DFT results

## Ga3AuNb12 (Pmmm)
r2SCAN meta-GGA results
gold electric field gradient (V_zz): 4.34 ×10²¹ V/m²
electric field gradient asymmetry η at the gold nucleus: 0.44
magnitude of C_Q(Au): 57.4 MHz
position of the highest-frequency peak in the gold NQR spectrum: 29.6 MHz

## Zn2AgLa5 (Ibam)
r2SCAN meta-GGA results
silver electric field gradient (V_zz): 8.09 ×10²¹ V/m²
electric field gradient asymmetry η at the silver nucleus: 0.12

## Au8Ag2Mn (C2/m)
r2SCAN+SOC results
MAE/V: 0.0030 MJ/m³
magneto-crystalline anisotropy energy E_MCA: 0.0036 meV per magnetic atom

## B3 BeTe, manganese dopant on a beryllium site, in the growth that favours it most
r2SCAN with HSE06 band edges results
defect formation energy at the valence band maximum (q = +1): 0.68 eV
defect formation energy at the valence band maximum (q = 0): 0.60 eV

## GaZnMn4N2 (P-6m2)
r2SCAN meta-GGA results
bulk modulus: 72.6 GPa

## SrIrGa3 (Cmcm), 193Ir Mössbauer spectrum
r2SCAN meta-GGA results
ΔE_Q(Ir): -1.57 mm/s
iridium electric field gradient (V_zz): -9.30 ×10²¹ V/m²
electric field gradient asymmetry η at the iridium nucleus: 0.78

## RhNiP (P4/nmm)
r2SCAN meta-GGA results
minimum Drude plasma frequency over polarization directions: 3.07 eV
ħω of the lowest plasmon: 22.15 eV
hyperbolic bandwidth: 0.00 eV

## AuLi2 (Pnma)
r2SCAN meta-GGA results
gold electric field gradient (V_zz): -10.2 ×10²¹ V/m²
electric field gradient asymmetry η at the gold nucleus: 0.99
magnitude of C_Q(Au): 135 MHz
position of the highest-frequency peak in the gold NQR spectrum: 77.8 MHz

## HfHg3Te2F6 (P-3m1)
r2SCAN+rVV10 results
magnitude of C_Q(Hf): 704 MHz
position of the highest-frequency peak in the hafnium NQR spectrum: 151 MHz

## GeBi2Te4/PtS2 heterobilayer
r2SCAN+rVV10 results
potential step due to the interface dipole: -0.201 eV

## Ta3AuC2 (P63/mmc), 197Au Mössbauer spectrum
r2SCAN meta-GGA results
ΔE_Q(Au): -4.09 mm/s
gold electric field gradient (V_zz): -38.6 ×10²¹ V/m²
electric field gradient asymmetry η at the gold nucleus: 0.00

## FeNaIO6 (P312)
r2SCAN meta-GGA results
Fe-site μ_spin magnitude (incl. SOC): 1.66 μ_B
total spin magnetic moment with spin-orbit coupling: 2.00 μB per formula unit

## Sn3AuCa4 (P4/mmm), 197Au nuclear gamma resonance (NGR) spectrum
r2SCAN meta-GGA results
ΔE_Q(Au): 1.41 mm/s
gold electric field gradient (V_zz): 13.3 ×10²¹ V/m²
electric field gradient asymmetry η at the gold nucleus: 0.00

## In8Au2Rh3 (Cmmm), 197Au nuclear gamma resonance (NGR) spectrum
r2SCAN meta-GGA results
ΔE_Q(Au): 0.33 mm/s
gold electric field gradient (V_zz): 3.10 ×10²¹ V/m²
electric field gradient asymmetry η at the gold nucleus: 0.01

## BeS (P63mc), electrons
r2SCAN+SOC results
S at carrier concentration 1e+18 cm⁻³ and T = 300 K: -494 uV/K
S at carrier concentration 1e+19 cm⁻³ and T = 300 K: -298 uV/K
S at carrier concentration 1e+20 cm⁻³ and T = 300 K: -113 uV/K
S at carrier concentration 1e+21 cm⁻³ and T = 300 K: -27 uV/K

## MgAl6O10 (Cm)
r2SCAN meta-GGA results
electron polaron effective mass: 1.1 m_0